LaLuO3 with the perovskite structure, (111)-oriented film under +2% biaxial strain, space group P21/c, pseudocubic axes with a ≤ b ≤ c, single domain, 0 K, constant strain | GGA-PBEsol (remark: not checked against measurements) | lowest principal static dielectric constant 27.5 | intermediate principal static dielectric constant 31.0 | static dielectric constant κ along the highest-permittivity principal axis 37.3
perovskite-phase BaZrO3 with 2 tantalum substituted for zirconium and 1 barium vacancy for every 8 formula units, lowest-energy arrangement found, stress-free relaxation, SG R-3m, pseudocubic axes chosen so a ≤ b ≤ c, single domain at 0 K with strain fixed | GGA-PBEsol (remark: the same calculation in r2SCAN+rVV10 missed its lab check) | lowest principal static dielectric constant 62.0 | intermediate principal static dielectric constant 62.0 | static dielectric constant κ along the highest-permittivity principal axis 79.2